Calculations on La₃Mo₂WN₆ (C2/m, No. 12) with rev-vdW-DF2 yield a density of states N(E) averaged over approximately EF ± 0.4 eV of 0.328 states/eV per atom.
Calculations on IrRhAu₄Zn₁₀ (Cmmm, No. 65) with PET-OMAD-S (machine-learned potential) yield a V/N of 14 Å³/atom.
Calculations on Zn substituting for Al in Ta2WAl (P4/mmm) (1 in 8) with r2SCAN yield a density of states N(E) averaged over approximately EF ± 0.4 eV of 0.517 states/eV per atom.
Calculations on a neutral vacancy on the Sc sublattice (13-fold site) in Sc₃Rh₂Ag (P4/mmm, No. 123) (24-atom host supercell, chemical potentials taken from the elemental phases) with PET-OMAD-S (machine-learned potential) yield a ΔEf of 2.6 eV.